{"compound": "TaW3S8", "space_group": "Cm", "system": "sheet, 1 layer", "method": "PBE+D3(BJ)", "mean NN distance [angstrom]": 2.415, "thickness d from the bottommost to the topmost atom [angstrom]": 3.156, "unit-cell edge length a [angstrom]": 3.207, "lattice constant b [angstrom]": 11.11}
{"compound": "(112̄0) trigonal Ge₄Si₃C surface", "space_group": "No. 156", "system": "7.6 Å slab", "method": "DFT-PBE", "mean NN distance [angstrom]": 2.225, "slab thickness between the outermost nuclei [angstrom]": 6.638, "shortest nearest-neighbor distance [angstrom]": 1.888}